formula & symmetry & case & functional & remark & result \\
\hline
Hf0.25Zr0.75O2 (polar orthorhombic Pca2₁) doped with Ba on 3.12% of the cation sublattice and charge-balanced by vacancies on 1.56% of O sites & - & zero external stress, one Zr24Hf7BaO63 SQS supercell, one domain, index 1 for the long axis and 3 for the polar axis, pointing along P relative to fluorite & r2SCAN+rVV10 & not checked against measurements & second-order elastic constant C44 87 GPa; second-order elastic constant C55 85 GPa; second-order elastic constant C66 116 GPa \\
wurtzite GaN & #186 & magnesium-vacancy pair (Mg(Ga)–V(Ga)), total magnetic moment 1 μB for q = +1 and 0 μB for q = 0 & r2SCAN meta-GGA & the spin is unsure; this method missed its lab check & E(0/+) - E_VBM 0.60 eV; E_CBM - E(0/+) 1.76 eV \\
HfO2 in the polar orthorhombic phase (space group Pca2_1, No. 29) with uncompensated V_O on 3.12% of O sites & - & (001) thin film, ε_biaxial = +2%, Hf32O62 supercell, coherent switching via Pbcm with oxygen passing through the cation layers & DFT (PBEsol) & not checked against measurements & switching barrier Eb 140.2 meV per formula unit; end-point energy difference of the switching path (final minus initial) at fixed dopant arrangement 0.0 meV per formula unit; ½ΔP on switching, c-axis component 68.1 μC/cm2 \\
splitting of Si(OH)3–CH3 (a cluster mimicking low-k organosilica) at the Si–C bond by HF under aqueous conditions & - & 6 further explicit waters, etchant at 1 mol/L, a second alternative to the lowest path found, dissociative path & LC-ωPBE-D3(BJ)/SMD//B3LYP-D4 & this method missed its lab check; rough, as a constrained structure stands in for a saddle & overall free-energy barrier ΔG‡ (25 °C, largest climb from the reactants or any earlier minimum) 180.5 kJ mol⁻¹ \\
beta-Si3N4 & P63/m & C on Si's site next to a vacancy of N, on the N site with 3 Si neighbours at a mean 1.73 Å, net spin 1 μB at charge 0 and 0 μB at charge -1, in a metastable form at charge -1 & DD-r2SCAN & other motions may carry the capture; such barriers missed their lab check, and real ones can be far lower & Marcus barrier height for electron trapping at the defect with charge 0 0.11 eV \\
reaction Ru(tmm)(CO)3(g) + HCHO(g) → Ru(s) + CH3CCH(g) + 1/2 C2H2(g) + 4 CO(g) + 3/2 H2(g) & - & tmm: trimethylenemethane & ωB97M(2) with measured sublimation enthalpies & the same calculation in ωB97M-V missed its lab check & ΔH_rxn(298 K) 4.18 eV \\
the aqueous cleavage of the Si-N bond of SiF3-N(SiH3)2 (a cluster model of silicon nitride) by HF & - & 1 further explicit water, etchant at 1 mol/L, associative path & ωB97M-V/SMD//B3LYP-D4 & this method missed its lab check & Gibbs free energy of the reactant complex relative to the separated reactants at 25 °C 26.7 kJ mol⁻¹; Gibbs energy of activation for TS1 measured from the separated reactants (Si-F formation and H transfer, 25 °C) 35.7 kJ mol⁻¹; ΔG of the first intermediate (adduct) vs. separated reactants at 25 °C 28.3 kJ mol⁻¹; G(TS2) − G(separated reactants) for H transfer at 25 °C 59.8 kJ mol⁻¹; free energy of intermediate 2 (an adduct) with respect to the isolated reactants at 25 °C -4.4 kJ mol⁻¹; free-energy change at 25 °C on going from the isolated reactants to the third transition state (formation of the Si-O bond) 7.4 kJ mol⁻¹ \\
decomposition of adsorbed RhH(CO)4 to adsorbed RhH(CO)3 and CO over the rhodium (111) surface with 7.9 preadsorbed CO per square nanometer & - & in-plane cell area 1.01 nm² & rev-vdW-DF2 & the saddle has no imaginary mode on a rigid slab & TS Rh···O distance (bond cleavage) 3.09 angstrom; net Bader charge on the adsorbate in the activated complex -0.06 e; zero-point energy contribution to the forward activation barrier -0.04 eV \\
the gas-phase protolysis Ga(CH3)3 + CH3C(O)OH → Ga(CH3C(O)O)(CH3)2 + CH4 & - & - & CCSD(T)//ωB97X-D3(BJ) & - & ΔH of reaction at 298 K -162.4 kJ mol⁻¹ \\
Cl_O in amorphous In-Ga-Zn-O (In:Ga:Zn = 3:2:1) & - & site average & HISS + transition-state theory with r2SCAN prefactors & a learned potential made the glass; not checked against measurements; a lower hop is often missed; one hop doesn't show how mobile it is & log10 Γ for the lowest-barrier hop of Cl to another site, Γ in s⁻¹, q = +1, 100 °C -13.3; log10 Γ for the lowest-barrier hop of Cl to another site, Γ in s⁻¹, q = +1, 250 °C -5.7; log10 Γ for the lowest-barrier hop of Cl to another site, Γ in s⁻¹, q = +1, 400 °C -1.4 \\
the aqueous reaction H2O + GeF2(OH)(GeH3) → GeH4 + GeF2(OH)2 & - & undissociated molecules at 1 mol/L in pure water, no explicit solvent & r2SCAN-D4/SMD//B3LYP-D4 & checked against only a few measurements & reaction free energy at 25 °C 10.8 kJ mol⁻¹ \\
a-In-Ga-O (cation ratio In:Ga = 1:1) & - & In atom (bonded to 6 O; 2.52 Å from the defect) at an O vacancy holding two H (charge +2; as one H on metal and a hydroxyl; the missing O was bonded to 2 In and 2 Ga; nearest metals Ga at 2.0 Å, In at 2.3 Å, Ga at 2.3 Å, In at 3.0 Å and In at 3.3 Å) & LAK on r2SCAN geometries & such values missed their lab check, which had only other elements; a learned potential made the glass & indium-115 quadrupolar coupling C_Q 106 MHz \\
single Cu adatom at a square-microfacet (A-type) step on the Au(111) surface & - & - & transition-state theory on RPBE with r2SCAN+rVV10's prefactor & the same calculation in r2SCAN+rVV10 missed its lab check on barriers; the prefactor is assumed, and may be tenfold off & Γex per path for step descent at 25 °C 1.5e+10 s⁻¹; Γex per path for step descent at 100 °C 4.2e+10 s⁻¹ \\
Ni atom inserted into amorphous In2O3 & - & charge state +2, EF at midgap, averaged over the lowest-energy site of each cell & HSE06 on r2SCAN geometries & not checked against measurements; a learned potential made the glass; charge or spin leaves the guest in some cells; an electronic state is unsure; this method may prefer other sites & solution energy relative to a free Ni atom -6.16 eV \\
rhombohedral BaTiO3 & - & silicon-on-oxygen substitution (Si(O)), growth conditions chosen to minimise the dopant's formation energy, chemical potentials of -0.73 eV (Si) and -5.09 eV (O) referenced to the elements & r2SCAN with HSE06 band edges & an unsure finite-size correction; not checked against measurements & formation energy at the VBM for charge state +6 -13.35 eV; defect formation energy E^f for a mid-gap Fermi level -1.47 eV \\
P at the coincidence-site interface joining Rh(111) to TiN(001) & - & most compressed Rh site substituted (one solute per 1.00 nm²), 16:11 commensurate cells, misorientation 4.3°, TiN strains 2.4% and -0.8% & r2SCAN meta-GGA & not checked against measurements; an idealized interface, with no sites tried inside the TiN & E_seg relative to a substitutional site in bulk Rh (negative if bound) -0.26 eV \\
zinc-blende ZnSe & #216 & gold-on-zinc substitution (Au(Zn)), total magnetic moment 1 μB for q = 0 and 0 μB for q = -1 & r2SCAN meta-GGA & such values missed their lab check & emission FWHM at 0 K for electron capture in charge state 0 0.13 eV; emission FWHM at 0 K for hole capture in charge state -1 0.12 eV \\
nitrogen at the coincidence interface joining Ru(0001) to β-Si3N4(0001) & - & 1.58 nm² of interface per solute atom, surface cell ratio 25:3, relative rotation 30°, residual Si3N4 strain 2.6% / 2.6% & r2SCAN meta-GGA & this method missed its lab check; an idealized interface, with no sites tried inside the Si3N4; the fracture surfaces are metastable; includes a transfer of charge that parted faces wouldn't have & Rice-Wang strengthening energy per solute atom (positive = strengthening, negative = embrittling), solute remaining on the Si3N4 surface 1.72 eV; ΔW_sep/A, solute on the Si3N4 fracture surface 0.17 J m⁻² \\
MnCl2 (10-14) & - & reaction Mn(NH2)* + Cl* → Mn vacancy + MnCl(NH2)(g) at a top Mn atom (originally bonded to 5 Cl), surface area of 1.58 nm² per cell & rev-vdW-DF2//r2SCAN+rVV10 & not checked against measurements & desorption energy (E_des) of the etch product 2.63 eV \\
amorphous multicomponent oxide with In, Ga and Zn cations in a mole ratio of 5:1:6 & - & O atom (neighbours Ga at 1.87 Å (which has 4 O), In at 2.13 Å (6 O), In at 2.35 Å (6 O), In at 2.43 Å (5 O)), undefected host, quenched structure no. 7 & r2SCAN meta-GGA & not checked against measurements; a learned potential made the glass & initial-state contribution to the O 1s binding energy shift from the average over O atoms in the defect-free film 0.07 eV \\
insertion reaction AlH(CH3)2 + GeH2 → AlH(GeH2CH3)(CH3) in the gas phase & - & - & r2SCAN-D4//ωB97X-D3(BJ) & - & ΔH of reaction at 298 K -178.3 kJ mol⁻¹ \\
HI* decomposition into H* and I* on the Si-terminated (112) surface of the tetragonal polymorph of MoSi2 precovered with 6.5 I atoms per nm² & - & in-plane cell area 1.24 nm² & r2SCAN+rVV10//rev-vdW-DF2 & not checked against measurements; the surface itself rearranges; the layer rearranges into a lower form than its reference; the layer rearranges into a higher form than its reference, and a lower one may exist; the layer has a lower arrangement that the search missed & ΔrE for separately adsorbed species -0.66 eV \\
bare Al(111) & - & reaction NH2* → NH* + H* (ligand's decomposition on a metal; following NH3 → NH2* + H), 1.10 nm² cell & r2SCAN+rVV10 & not checked against measurements & forward reaction barrier, Ea,fwd 1.23 eV; reverse activation barrier Ea(rev) 1.55 eV \\
TaN(001)/a-HfO2/TaN(001) stack with 4.8 extra O atoms per nm² & - & O atom (bonded to 1 Si at 1.64 Å and 2 Hf at 2.08 to 2.20 Å; bonded to the added Si; 4.3 Å into the amorphous HfO2 from the electrode's outer plane) at Si on Hf's site (3.0 Å into the amorphous HfO2 from the electrode's outer plane) in a stack & r2SCAN ΔSCF & atoms' shifts narrowly missed their lab check; one small model of the interface; the stack has a lower, rebuilt form; includes a wider rearrangement of the stack; the shift's zero is unsure by a few tenths of an eV & O 1s binding energy minus its average over sites 3 to 5.5 Å from the metal in amorphous HfO2 without the defect 0.78 eV \\